V2MnFe (P4/mmm); LDA; DOS within ~0.2 eV of EF 1.051 states/eV per atom; average band velocity magnitude at EF 2.354 10⁵ m/s; DOS spin polarization near EF 33.08 %; largest local spin magnetic moment μ_spin 0.476 μB
FeNiSi4 (R-3m), (11-20) surface, 7.6 Å film; PBEsol (remark: doubtful); DOS within ~0.2 eV of EF 0.688 states/eV per atom
Ta2VC3 (Immm, orthorhombic); PBE; DOS within ~0.2 eV of EF 0.440 states/eV per atom
Ti2AlC MAX phase, (10-10)-oriented surface, 5.3 Å film; PBEsol; DOS within ~0.2 eV of EF 0.822 states/eV per atom